Crystal, Case, Method, Remark, Result
otherwise H-covered Si(001)-2×1, "band of the symmetric Si-H stretch of SiH3 bonded to Si (one mode per cell) at the reacting site after the step Si2H6(g) → SiH3* + SiH3* (at the two atoms of one dimer (bare Si and bare Ge)), 2.4 nm² cell", rev-vdW-DF2, not checked against measurements; the product may have lower forms, out-of-plane IR intensity per cell 12 km/mol
clean W(110) surface, "full inhibitor layer of HCOOH (bound by HCOOH → CHO2* + ½ H2), inhibitor coverage 7.4 nm⁻² (molecules), 1.48 nm² cell", rev-vdW-DF2//r2SCAN+rVV10, r2SCAN+rVV10 missed its lab check on layers' densities and losses; its electronic state is in doubt; the full layer is bonded otherwise than a lone molecule, average reaction energy per molecule -2.01 eV; ΔE for re-adding the most weakly bound molecule to the layer -1.12 eV
an antiparallel bilayer of SnS2 on GaSe in AbbA CbA stacking, "sites lettered from the bottom, anions in capitals, strained to a common lattice", r2SCAN+rVV10, not checked against measurements, "vacuum-aligned VBM (upper-side vacuum as zero, at 0.24 of the Γ-to-K path) -6.105 eV; projected weight of the highest-energy valence band state on layer 1 from the bottom 93 %; projected weight of the highest-energy valence band state on layer 2 from the bottom 7 %; E_CBM(M) − E_vac (top side) -5.246 eV; fraction of the CBM state localized on layer 1 from the bottom 2 %; fraction of the CBM state localized on layer 2 from the bottom 98 %"
clean Rh(111) surface, "Cl atom (bonded to Nb, and to 2 Rh of the surface; one of 2 alike) of intact adsorbed NbCl5, coverage = 1.01/nm2", r2SCAN+rVV10, "at best metastable, as a reacted form is lower", d(Cl–Nb) 2.65 Å; shortest Cl(adsorbate)–Rh(surface) bond length 2.46 Å; longest Cl–Rh(surf) bond length 2.50 Å; vertical distance above the highest heavy atom of the adsorbate-free surface 2.1 Å
isolated slab with 5 metal-atom layers built from bulk P21/c ZrO2 in the (111) orientation, "under -1.5% biaxial strain, clean surfaces", r2SCAN+rVV10, not checked against measurements, "in-plane stress along the 7.22 Å cell edge in the bulk crystal at the same strain (tensile positive) -5.99 GPa; σ_yy of the identically strained bulk (in-plane y ⊥ 7.22 Å lattice vector, tensile > 0) -3.68 GPa; magnitude of σ_xy in the identically strained bulk (x along the 7.22 Å cell edge, y in-plane) 1.04 GPa; surface excess stress parallel to the cell edge of length 7.22 Å (positive values indicate tension) 4.61 N/m; surface stress in the in-plane direction orthogonal to the 7.22 Å edge of the surface cell (positive values tensile) 1.32 N/m; surface shear stress magnitude along the 7.22 Å cell vector 1.70 N/m"
amorphous SiO2 with 4.1 F per nm², "etch step (*O)2SiF2 + HF(g) + NH3(g) → (*O)SiF3 + *OH + NH3(g) (HF breaking the Si-O back bond, with NH3 as the proton's relay), at the Si that starts bonded to F at 1.56, F at 1.58, O at 1.60 and O at 1.61 Å, whose 1.61 Å bond breaks, 1.45 nm² cell", HSE06-D3(BJ)//r2SCAN+rVV10, "r2SCAN+rVV10 missed its lab check on barriers; a barrierless path may exist; a higher saddle may lie on the way; one patch of a glass that a learned potential made; one site of one small amorphous model; the saddle covers only a later part of the step; the saddle covers only part of the step; the surface is metastable, as it has a lower form", reverse activation energy relative to the adsorbed products 0.10 eV
reaction MoCp2Cl2* + AlH3* → MoCp2Cl* + AlH3Cl* on Mo(110), -, r2SCAN+rVV10//rev-vdW-DF2, this method puts whole depositions too far uphill; a bond is so stretched that an adsorbate may be little more than its pieces, ΔE_rxn (species adsorbed separately) -2.97 eV
"Be-doped m-Hf0.5Zr0.5O2 (P21/c), 3.12 cat% Be, with 1.56% compensating O vacancies", "coherent with the (111) plane of the polar phase at 0% biaxial strain, in its own most stable orientation, one SQS supercell (Zr16Hf15BeO63)", LDA, not checked against measurements; the monoclinic phase is strongly distorted, "one third of the trace of the static dielectric tensor at fixed strain 25.3; clamped static ε_⊥, with the long axis at approx. 55° and the twofold axis at approx. 55° to the film normal and the normal within its acute angle 23.5; average high-frequency dielectric constant ε_∞ 5.08; smallest principal static relative permittivity, strain-clamped 17.6; second-largest principal static permittivity at constant strain 24.0; maximum principal value of the clamped static dielectric tensor (constant strain) 34.4"
unsupported (111) nanosheet comprising 5 cationic layers of orthorhombic Pca21-HfO2, "clean slab with relaxed in-plane lattice vectors, areas from the initial (as-cut) cell, polar axis along [001]", r2SCAN+rVV10, the same calculation in HSE06 missed its lab check; the k-mesh can miss a band edge, IE from the bulk valence band edge (P⁺ face) 6.18 eV; ionization energy from the bulk VBM at the negative polar surface 8.57 eV
"conversion of surface-bound cyclo[C(CHCH2)CHCHCHCHCH] to cyclo[C(CHCH)CHCHCHCHCH] by O adatoms, with OH* as co-product, on Ru(0001)", -, harmonic transition-state theory on rev-vdW-DF2, this method missed its lab check on barriers, "log₁₀(k_1/s⁻¹), forward step, per site with θ = 1 for each adsorbed reactant, T = 200 °C -1.7; log₁₀(k_1/s⁻¹), forward step, per site with θ = 1 for each adsorbed reactant, T = 300 °C 0.9; log₁₀(k_1/s⁻¹), forward step, per site with θ = 1 for each adsorbed reactant, T = 400 °C 2.7; lg(k_rev/s⁻¹) at 300 °C, site-normalised, unit coverages 4.8"
gaseous ZrCl2(Me-amd), "name: dichloro(N,N'-dimethylacetamidinato)zirconium", ωB97M-V//ωB97X-D3(BJ), not checked against measurements; a ground state's spin is unsure, adiabatic electron affinity (EA_a) 0.36 eV
amorphous In-Ga-Zn-O (In:Ga:Zn = 2:1:2), "O atom (bonded to 2 In, 1 Ga and 1 Zn; 3.17 Å from the defect) at interstitial H (charge -1; as H on metal; nearest metals Zn at 1.6 Å, Zn at 1.7 Å, Ga at 2.8 Å, Zn at 3.3 Å and Ga at 3.3 Å)", HSE06 on r2SCAN geometries, such values missed their lab check; a learned potential made the glass; usually not the lowest form at this charge, nuclear quadrupole coupling constant C_Q of ¹⁷O -1.90 MHz